Simulation summary

Q: What does r2SCAN+rVV10 give for the Co2Pt3Ni4(100) surface [C2/m, no. 12] (10.4-Å-thick slab)?
A: The magnetic moment is 0.96 μB/atom.

Q: What does r²SCAN give for PtNi6 [R-3m, no. 166]?
A: The magnetic moment is 0.68 μB/atom.

Q: What does HSE06 give for a (110) film of Ir5CoAl4 (about 8 Å thick, with Ni for the outermost Co) (remark: doubtful: the cells may be in different spin or electronic states, so their differences needn't come from the stated change)?
A: The magnetic moment is 0.23 μB/atom.

Task: estimate the r²SCAN result for MnIr2Al3 [P4/mmm, no. 123].
Answer: magnetic moment 0.46 μB/atom

Q: What does PBEsol give for the FePt2Zn(110) surface [P4/mmm, no. 123] (9.8-Å-thick slab)?
A: The magnetic moment is 0.87 μB/atom.

Q: What does SOGGA give for the (100) surface of RbMoPO5Cl [P4/nmm] (12.9 Å film)?
A: The magnetic moment is 0.11 μB/atom.

Q: What does LDA give for PtSnV2Se8 [C2/m, no. 12]?
A: The magnetic moment is 0.19 μB/atom.

Task: estimate the HISS result for a (11-20) film of ScMoC2 (about 8 Å thick (on the ordered crystal's own axes), with Lu for the outermost Sc).
Answer: magnetic moment 0.15 μB/atom

Task: estimate the PBEsol+SOC result for the RhNiCu4(110) surface [P4/mmm, no. 123] (3.6-Å-thick slab).
Answer: magnetic moment 0.14 μB/atom

Q: What does r²SCAN give for a slab model of the (11-20) surface of BaRhTeO6 (about 8 Å thick, orientation given in the ordered crystal's axes, with selenium in place of the outermost oxygen) (remark: doubtful: the cell isn't fully relaxed)?
A: The magnetic moment is 0.11 μB/atom.

Q: What does HSE03 give for the NaLiCuF6(11-20) surface [P312, no. 149] (7.5-Å-thick slab)?
A: The magnetic moment is 0.19 μB/atom.

Q: What does vdW-DF-C09 give for the YMn2Si2(100) surface [I4/mmm, no. 139] (7.7-Å-thick slab)?
A: The magnetic moment is 0.76 μB/atom.

Task: estimate the rev-vdW-DF2 result for TiBrClI [P21/m, no. 11] (remark: doubtful: the cell's symmetry or starting geometry may have kept it from a lower structure).
Answer: magnetic moment 0.04 μB/atom

Q: What does HSE06 give for Mn4Fe3RuNi4Ga4 [P-43m, no. 215]?
A: The magnetic moment is 1.59 μB/atom.

Q: What does r2SCAN+D3(BJ)-ATM give for the Ti2Pd2Sn(0001) surface [R-3m, no. 166] (4.7-Å-thick slab)?
A: The magnetic moment is 0.38 μB/atom.

Task: estimate the HSE06+D3(BJ) result for a nanosheet of CoO2 [R-3m, no. 166] (4L).
Answer: magnetic moment 0.33 μB/atom

Q: What does optPBE-vdW give for the ScTi2Fe3(110) surface [P4/mmm, no. 123] (12.5-Å-thick slab)?
A: The magnetic moment is 0.29 μB/atom.

Q: What does PBEsol give for the (101) surface of Ti2TaCo3 [P4/mmm] (11.0 Å film)?
A: The magnetic moment is 0.10 μB/atom.

Task: estimate the HSE06 result for the CoNi3Cu2(110) surface [P4mm, no. 99] (3.5-Å-thick slab) (remark: doubtful: the cells may be in different spin or electronic states, so their differences needn't come from the stated change).
Answer: magnetic moment 0.81 μB/atom

Task: estimate the HSE06 result for the CoNiCu2(11-20) surface [P-6m2, no. 187] (6.2-Å-thick slab) (remark: doubtful: the cells may be in different spin or electronic states, so their differences needn't come from the stated change).
Answer: magnetic moment 0.72 μB/atom

Task: estimate the HSE06 result for a nanosheet of FeCoTe4 [P2/m, no. 10] (1 layer thick).
Answer: magnetic moment 0.33 μB/atom

Task: estimate the AM05+U result for SrMgCuF8 [Cm, no. 8].
Answer: magnetic moment 0.09 μB/atom

Task: estimate the LDA result for SmRu2Si2 [I4/mmm, no. 139].
Answer: magnetic moment 1.14 μB/atom

Q: What does PBEsol give for Co3Ag [Pmmn]?
A: The magnetic moment is 1.28 μB/atom.